Computed values

Li$_4$MgSeS$_2$ [R3m]
functional: hybrid DFT (HSE06)
net magnetization: 0.00 μB per atom

TiMoAl$_6$ [P4/mmm]
functional: DFT (r2SCAN)
net magnetization: 0.00 μB per atom

Pb$_3$HfSiS$_7$ [P$\bar{1}$]
functional: r2SCAN+rVV10
net magnetization: 0.00 μB per atom

Re$_3$Tc [Pm$\bar{3}$m]
functional: DFT (r2SCAN)
net magnetization: 0.00 μB per atom

ThAs [P6$_3$/mmc]
functional: DFT (r2SCAN)
net magnetization: 0.00 μB per atom

Cr$_2$SeCl$_2$ [P$\bar{3}$m1]
functional: r2SCAN+rVV10
net magnetization: 0.00 μB per atom

LuAu$_2$Al [Fm$\bar{3}$m]
functional: DFT (r2SCAN)
net magnetization: 0.00 μB per atom

YNiSi$_2$ [Cmcm]
functional: DFT (r2SCAN)
net magnetization: 0.00 μB per atom

NH4Cl [P-43m]
functional: r2SCAN+D4
net magnetization: 0.00 μB per atom

CaY$_2$Te$_3$ [P$\bar{3}$m1]
functional: r2SCAN+rVV10
net magnetization: 0.00 μB per atom

D022 NbGa$_3$
functional: DFT (r2SCAN)
net magnetization: 0.00 μB per atom

Rb3BiBr6 [P42/m]
functional: r2SCAN+rVV10
net magnetization: 0.00 μB per atom

Na$_4$IrGe [I422]
functional: DFT (r2SCAN)
net magnetization: 0.00 μB per atom

Ba(SH)$_2$ [P$\bar{1}$]
functional: r2SCAN+rVV10
net magnetization: 0.00 μB per atom

In$_3$SbTe$_2$ [P$\bar{3}$m1]
functional: DFT (r2SCAN)
net magnetization: 0.00 μB per atom

BaSn$_2$Bi$_2$Sb$_2$ [R$\bar{3}$m]
functional: r2SCAN+rVV10
net magnetization: 0.00 μB per atom

SmH$_2$Cl [R$\bar{3}$m]
functional: DFT (r2SCAN)
remark: 4f moments left out
net magnetization: 0.00 μB per atom

Cs$_2$AgMoCl$_6$ [Fm$\bar{3}$m]
functional: hybrid DFT (HSE06)
net magnetization: 0.00 μB per atom

KMoO$_2$N [P4mm]
functional: DFT (r2SCAN)
net magnetization: 0.00 μB per atom

YbGaH [Cmcm]
functional: DFT (r2SCAN)
net magnetization: 0.00 μB per atom

Hf$_2$TaGe$_2$ [P4/mbm]
functional: DFT (r2SCAN)
net magnetization: 0.00 μB per atom

KNa$_4$Cl$_5$ [R$\bar{3}$m]
functional: r2SCAN+rVV10
net magnetization: 0.00 μB per atom

NaBO$_2$ [Cmc2$_1$]
functional: r2SCAN+rVV10
net magnetization: 0.00 μB per atom

LiCuS [R$\bar{3}$m]
functional: hybrid DFT (HSE06)
net magnetization: 0.00 μB per atom

BaTiO$_3$ [Cmc2$_1$]
functional: r2SCAN+rVV10
net magnetization: 0.00 μB per atom

CaThGa$_4$ [P6/mmm]
functional: DFT (PBEsol)
net magnetization: 0.00 μB per atom

IrI2F2 [Cmmm]
functional: optB86b-vdW
net magnetization: 0.00 μB per atom

Li$_2$GeI$_4$ [Fmm2]
functional: DFT (r2SCAN)
net magnetization: 0.00 μB per atom

CaCl2 [C2/m]
functional: hybrid DFT (HSE06)
net magnetization: 0.00 μB per atom

GaSb [I$\bar{4}$m2]
functional: DFT (r2SCAN)
net magnetization: 0.00 μB per atom

SnNb2CCl2 [P-3m1]
functional: r2SCAN+rVV10
net magnetization: 0.00 μB per atom

NdPt3BeB [P-6m2]
functional: r2SCAN+rVV10
remark: 4f moments left out
net magnetization: 0.00 μB per atom